Computed values

We ran PBEsol on rescaled r2SCAN geometries on a free-standing 1.52 nm diameter [100] nanowire of Nb (space group No. 229) (longitudinal transport at 300 K, 33 atoms per period) (remark: not checked against measurements; functionals differ widely on its moments; its moments gain little, and may vanish with more k-points; the k-mesh may miscount a channel) and found that its Sharvin conductance is 24.5 G₀, its conductance per unit cross-section in the ballistic limit is 1.07 ×10¹⁵ S/m², its ballistic conductance per unit area relative to bulk is 0.541 and its CRTA conductivity divided by the bulk value at identical τ is 0.325.

We ran CCSD(T)//ωB97X-D3(BJ) on the gas-phase dissociative electron attachment e⁻ + BH2(OtBu) → BH(OtBu) + H⁻ (remark: not checked against measurements) and found that its thermochemical onset at 0 K is 3.67 eV.